DFT results

## Fe1 La1 O6 Te1 (space group P3̄1c)
r²SCAN+U results
TN: 2.4 K
magnetic transition temperature (MFA): 5.9 K
θCW: -14 K

## Cr1 Si1 Ta1 (space group Pnma)
r²SCAN results
remark: With all its spins parallel, the crystal lies 126 meV per spin above this order in r2SCAN, which is far less than in the model. So its spins don't follow the model, and none of these values can be relied on
TN: 1300 K
magnetic transition temperature (MFA): 1830 K
θCW: -796 K
spin-wave bandwidth: 528 meV
maximum spin wave speed c_max: 120 km s⁻¹

## C₇H₄FeN₂O₆ (space group Pna2₁)
r²SCAN+rVV10 results
TN: 8.7 K
magnetic transition temperature (MFA): 52 K
θCW: -52 K
spin-wave bandwidth: 6.8 meV
maximum spin wave speed c_max: 4.5 km s⁻¹
magnon velocity (minimum): 0.29 km s⁻¹

## Ac1 Fe1 O6 Po1 (space group P3̄1c)
r²SCAN+U results
TN: 3.1 K
magnetic transition temperature (MFA): 6.7 K
θCW: -15 K
spin-wave bandwidth: 1.1 meV
maximum spin wave speed c_max: 0.78 km s⁻¹
magnon velocity (minimum): 0.06 km s⁻¹